Computed values

Q: What does r2SCAN give for Al$_4$TiSnO$_{10}$ in Amm2?
A: The electron effective mass is 4.34 m_e.

Q: What does r2SCAN give for MgAgGaTe$_3$ in Cm?
A: The electron effective mass is 0.13 m_e.

Task: estimate the r2SCAN result for Sr$_3$PN in Cm.
Answer: electron effective mass 0.28 m_e

Task: estimate the r2SCAN+rVV10 result for MgBeZn2O4 in I-42m.
Answer: electron effective mass 0.32 m_e

Task: estimate the PBEsol result for InGa$_3$Al$_4$P$_8$ in R3m.
Answer: electron effective mass 0.36 m_e

Task: estimate the r2SCAN result for Au$_2$SnS$_2$Se in Cmc2$_1$.
Answer: electron effective mass 0.44 m_e

Q: What does HSE06 give for Cs$_3$AuI$_2$ in I4/mmm?
A: The electron effective mass is 0.55 m_e.

Q: What does MS-PBEl give for GaBP2 in P3m1?
A: The electron effective mass is 0.32 m_e.

Task: estimate the HSE06 result for In2TeMoO8 in Cmmm (remark: doubtful).
Answer: electron effective mass 0.58 m_e

Task: estimate the r2SCAN+rVV10 result for Ca4Zr3O10 in I4/mmm.
Answer: electron effective mass 0.55 m_e

Task: estimate the LDA result for B$_5$P$_2$As$_2$Sb in R3m.
Answer: electron effective mass 0.30 m_e

Q: What does PBEsol+U give for DyNi2O6 in P-31m, #162 (remark: doubtful: the gap is so narrow that the bands may be inverted)?
A: The electron effective mass is 7.23 m_e.

Task: estimate the PBEsol result for IrPS in Pmn2$_1$.
Answer: electron effective mass 0.45 m_e

Q: What does LDA give for Bi$_3$SbSe$_2$Te$_4$ in R3m?
A: The electron effective mass is 0.13 m_e.

Q: What does PBEsol give for Sr$_4$GeTe$_5$ in I4/mmm?
A: The electron effective mass is 0.17 m_e.

Task: estimate the PBEsol result for Fr$_2$NaTl$_3$Cl$_6$ in Amm2.
Answer: electron effective mass 0.52 m_e